DFT results

Calculations on the band of the up-and-down vibration of H bonded to three Mo (mixed with the in-plane vibration of H bonded to three Mo; one mode per cell) at the reacting site after the step NH2* → NH* + H* (earlier: NH2 is adsorbed alone) on bare Mo(110) (1.1 nm² cell) with DFT (PBEsol) (remark: such values missed their lab check in r2SCAN+rVV10; the product may have lower forms) yield a harm. freq. of 1204 cm⁻¹.
With r2SCAN meta-GGA, we obtain for the Ga-Si pair (GaIn–SiIn) in bixbyite indium sesquioxide (charge +1, C1 symmetry, further mode above the host's phonon bands: the highest of 2, largest on an O with 3 In as neighbours) a harm. freq. of 671 cm⁻¹.
With rev-vdW-DF2, we obtain for the band of the umbrella of CH3 bonded to C (6 modes per cell) at the reacting site after the step Si-H* + Mo(NtBu)2(NMe2)2 → Si-Mo(NtBu)2(NMe2)* + HNMe2 on Si(100)-(2×1), with one H on each dimer atom (1.2 nm² cell) (remark: the product may have lower forms) an intensity-weighted harmonic frequency ΣI_iω_i/ΣI_i of 1335 cm⁻¹.
With DFT (PBEsol), we obtain for the band of the antisymmetric Mo-O stretch of O bonded to Ga and Mo (mixed with the Ga-O stretch of O bonded to Ga and Mo; one mode per cell) at the reacting site after the step O-H* + O-MoO2Cl* → (O)2MoO2* + HCl (earlier: MoO2Cl2 binds at O-H and loses Cl as HCl) on a-InGaZnO4 (6.9 OH/nm²) (1.2 nm² cell) (remark: such values missed their lab check in r2SCAN+rVV10; one small patch, and a learned potential made the glass; the product may have lower forms) a harm. freq. of 744 cm⁻¹.
With rev-vdW-DF2, we obtain for the band of the bend of OH bonded to Hf and Si (one mode per cell) at the reacting site before the step O-HfBr3* + H2S → O-HfBr2(SH)* + HBr (earlier: HfBr4 binds at O-H and loses Br as HBr) on α-cristobalite SiO2(101) slab bearing 4.9 single silanols (≡Si-OH) per square nanometer of surface (1.6 nm² cell) (remark: such values missed their lab check in r2SCAN+rVV10) a harm. freq. of 1123 cm⁻¹.
Calculations on the band of the rock of NH2 bonded to Si (the higher in wavenumber of 2 such; 2 modes per cell) at the reacting site after the step N-H* + HfCl4 → N-HfCl3* + HCl on β-Si3N4(10-10) with 4.5 NH2 and 4.5 NH per nm² (1.3 nm² cell) with DFT (PBEsol) (remark: such values missed their lab check in r2SCAN+rVV10; the product may have lower forms) yield an intensity-weighted harmonic frequency ΣI_iω_i/ΣI_i of 911 cm⁻¹.
With PBEsol at r²SCAN's lattice, we obtain for Mg on Zn's site next to interstitial Li in wurtzite ZnO (P63mc) (charge +1, Cs symmetry, local vibrational mode: the 3rd highest of 5, in a phonon gap) (remark: its lab check passed, but had no case like this) a harm. freq. of 303 cm⁻¹.
With r2SCAN meta-GGA, we obtain for the Be-O pair (BeIn–OP) in indium monophosphide (InP) (charge +2, Cs symmetry, local vibrational mode: the 4th highest of 8 found about its light atoms) a harm. freq. of 389 cm⁻¹ and a harmonic vibrational frequency with ¹⁸O substituted for ¹⁶O at the defect O atom of 386 cm⁻¹.
With r²SCAN+rVV10, we obtain for the band of the symmetric Rh-C stretch of CH bonded to two C and Rh (mixed with the skeletal bend at CH bonded to two C and Rh; 2 modes per cell) at the reacting site after the step RuCp2 → Ru(C5H5)* + C5H5* on clean Rh(111) surface (1.0 nm² cell) (remark: such values missed their lab check in r2SCAN+rVV10; the product may have lower forms) an intensity-weighted harmonic frequency ΣI_iω_i/ΣI_i of 370 cm⁻¹ and a harmonic wavenumber ν̃ of the deuterated analogue (D instead of H) of 364 cm⁻¹.
With HSE06 at r²SCAN's lattice, we obtain for Nb on Zr's site next to Si on Zr's site in monoclinic ZrO2 (P21/c) (charge 0, C1 symmetry, local vibrational mode: the highest of 2, mainly a stretch of O-Si) (remark: its lab check passed, but had no case like this) a harm. freq. of 949 cm⁻¹.
With PBEsol at r²SCAN's lattice, we obtain for the Be-vacancy pair (BeGa–VAs) in gallium monoarsenide (GaAs) (charge 0, Cs symmetry, local vibrational mode: the highest of 3) an ω_harm (64-site cell, 1 k-point) of 563 cm⁻¹.
Calculations on the B-Y pair (BAl–YAl) in aluminium nitride (AlN) (charge +1, Cs symmetry, local vibrational mode: the 2nd highest of 2) with PBEsol at r²SCAN's lattice yield a harm. freq. of 975 cm⁻¹.
Calculations on the W-H pair (W_Hf–H_i) in baddeleyite-type hafnium dioxide (charge 0, C1 symmetry, local vibrational mode: the 3rd highest of 3, a bend or wag of H across its bond to W) with HSE06 at r²SCAN's lattice yield a harm. freq. of 1070 cm⁻¹.
With r2SCAN meta-GGA, we obtain for Mo on W's site next to P on Se's site in 2H-WSe2 (P63/mmc) (2H polytype, at the measured lattice, charge -1, Cs symmetry, local vibrational mode: the 2nd highest of 4) a harm. freq. of 345 cm⁻¹.
Calculations on a vacancy of B next to interstitial H in cubic BAs (F-43m) (charge 0, C3v symmetry, local vibrational mode: the highest of 2, mainly a stretch of As-H) with RPBE at r²SCAN's lattice yield an ω_harm (64-site cell, 1 k-point) of 2026 cm⁻¹.
Calculations on Al on Mg's site next to B on Mg's site in MgO (Fm-3m) (charge +1, Cs symmetry, local vibrational mode: the 3rd highest of 3) with HSE06 at r²SCAN's lattice (remark: its lab check passed, but had no case like this) yield a harm. freq. of 798 cm⁻¹.
With rev-vdW-DF2, we obtain for the band of the in-plane vibration of H bonded to three Ir (the lower in wavenumber of 2 such; one mode per cell) at the reacting site before the step NMe2* + H* → HNMe2 (earlier: HNMe2 dissociates at a bond to H) on clean Ir(111) surface (1.0 nm² cell) (remark: such values missed their lab check in r2SCAN+rVV10) a harm. freq. of 527 cm⁻¹.
With PBEsol at r²SCAN's lattice, we obtain for the Al-Si pair (AlY–SiY) in cubic yttrium(III) oxide (charge +1, C1 symmetry, local vibrational mode: the 3rd highest of 5, mainly a stretch of O-Si) (remark: its lab check passed, but had no case like this) a harm. freq. of 736 cm⁻¹.
Calculations on the band of the C-C stretch of CH3 bonded to C (mixed with the rock of CH3 bonded to C; one mode per cell) at the reacting site after the step Ge-H* + Hf(NEtMe)4 → Ge-NEtMe* + HfH(NEtMe)3 on Ge(100)-(2×1), with one H on each dimer atom (1.3 nm² cell) with rev-vdW-DF2 (remark: the product may have lower forms) yield a harm. freq. of 1043 cm⁻¹.
With DFT (PBEsol), we obtain for the band of the bend of OH bonded to two Al and Ru (the 2nd highest in wavenumber of 3 such; one mode per cell) at the reacting site after the step O-H* + RuCp2 → O-Ru(C5H5)* + CpH on hydroxylated α-Al2O3(0001) (15.3 bridging OH/nm²) (1.4 nm² cell) (remark: such values missed their lab check in r2SCAN+rVV10; the product may have lower forms) a harm. freq. of 1027 cm⁻¹.
Calculations on the band of the rock of NH2 bonded to Ga and Hf (one mode per cell) at the reacting site after the step N-H* + HfCl4 → N-HfCl3* + HCl on GaN(10-10) fully covered with Ga–NH2 and N–H groups (one adsorbate per top-layer Ga or N) (1.0 nm² cell) with r²SCAN+rVV10 (remark: the product may have lower forms) yield a harm. freq. of 594 cm⁻¹ and a harmonic wavenumber ν̃ of the deuterated analogue (D instead of H) of 462 cm⁻¹.
With HSE06 at r²SCAN's lattice, we obtain for the B-Sc pair (BSi–ScSi) in 4H-carborundum (4H polytype, charge -1, Cs symmetry, local vibrational mode: the 2nd highest of 4, mostly of atoms other than the defect's B, in a phonon gap) (remark: its lab check passed, but had no case like this) a harm. freq. of 707 cm⁻¹.
With r²SCAN+rVV10, we obtain for the band of the symmetric C-H stretch of CH3 bonded to N (6 modes per cell) at the reacting site after the step O-H* + Hf(NMe2)4 → O-Hf(NMe2)3* + HNMe2 on Si0.5Ge0.5(100) surface with OH on the dimer Si and H on the dimer Ge, in a zigzag pattern along each row (1.2 nm² cell) (remark: one random arrangement of the alloy; the product may have lower forms) an intensity-weighted harmonic frequency ΣI_iω_i/ΣI_i of 2920 cm⁻¹, an anharmonic wavenumber estimated from a Morse potential of 2788 cm⁻¹ and a harmonic wavenumber ν̃ of the deuterated analogue (D instead of H) of 2098 cm⁻¹.
Calculations on the band of the antisymmetric Hf-Cl stretch of Cl bonded to Hf (one mode per cell) at the reacting site after the step HfCl4 → HfCl3* + Cl* on InAs(110), clean surface (1.6 nm² cell) with DFT (PBEsol) (remark: the product may have lower forms) yield a harm. freq. of 358 cm⁻¹.